monoclinic NbWSe₄ (Cm, monoclinic)
functional: rev-vdW-DF2
remark: doubtful: it includes the strain energy of another functional's geometry
formation energy per atom: -0.68 eV atom⁻¹

trigonal Ga₂NP (P3m1, trigonal), neutral vacancy on the phosphorus sublattice (site 1 of 2), 32-atom cell, μi = μi(pure element)
functional: PET-OMat-S (machine-learned potential)
formation enthalpy: 1.55 eV

B1 lead sulfide, (0 0 1) face, film 5.9 angstroms in thickness
functional: r2SCAN
conduction band minimum below the vacuum level: 2.55 eV
lab value: PbS (Fm-3m): electron affinity = 4.6 eV (300 K)

rhombohedral Sn₄As₃ (R3̄m, rhombohedral), neutral tin self-interstitial, supercell of 28 atoms, under tin-rich conditions
functional: PET-OMAD-S (machine-learned potential)
formation enthalpy: 1.93 eV

rhombohedral Rb₂LiInCl₆ (R3̄m, rhombohedral)
functional: vdW-DF
hole eff. mass (directional harmonic avg.): 1.804 m_0

monoclinic Cd₃Hg₂S₄Se (Cm, monoclinic), neutral interstitial copper, 30-atom cell, μi = μi(pure element)
functional: LDA
remark: doubtful: it includes the strain energy of another functional's geometry
formation enthalpy: 0.76 eV

HfTiN (Cmmm), (100) surface, 13.9 Å film
functional: PBEsol
average nearest-neighbor distance ⟨dNN⟩: 2.109 Å
extent of the slab's atomic coordinates along the surface normal: 12.92 Å
minimum atomic pair distance r_min: 1.999 Å

rhombohedral In₂SeS (R3m, rhombohedral), atomically thin sheet, N = 2 layers
functional: PBE+D3(BJ)
average nearest-neighbor distance ⟨dNN⟩: 2.599 Å
thickness d from the bottommost to the topmost atom: 13.48 Å
average spacing between adjacent layers: 8.207 Å